Computed values

formula	space group	method	result
GdO12Ta4	Pm, #6	DFT-r2SCAN	B_0 115 GPa
BaCuTe3Y	Cmcm, #63	strained cells' stresses (r2SCAN+rVV10)	longitudinal elastic constant supplied to AMSET 70 GPa